First-principles data

Task: estimate the HSE06-D3(BJ)//r2SCAN+rVV10 result for the reaction O-SiH(NMe2)2* + tBuOH → O-SiH(NMe2)(OtBu)* + HNMe2 (co-reactant's ligand exchange; following O-H* + SiH(NMe2)3 → O-SiH(NMe2)2* + HNMe2; the grafted Si is bonded to one O of the surface) on α-cristobalite SiO2(101) with 4.9 single silanols per nm² (1.63 nm² cell) (remark: not checked against measurements).
Answer: binding energy of the reactant to the surface (negative if bound) -0.88 eV, reaction energy from separated reactants to separated products -0.41 eV, energy of the separated products relative to the separated reactants for the best site identified -0.62 eV, E(adsorbed products before desorption) − E(separated reactants) -0.80 eV and ΔE for desorption of the volatile product 0.39 eV